DFT results

crystal	space group	method	result	expt.
Ba2MnB6O12	R-3, #148	r²SCAN+U	compression modulus 66 GPa	-
zircon (ZrSiO4)	-	HSE	calculated band gap 6.5 eV	band gap = 6.5 eV (body-centred tetragonal, approximate experimental value)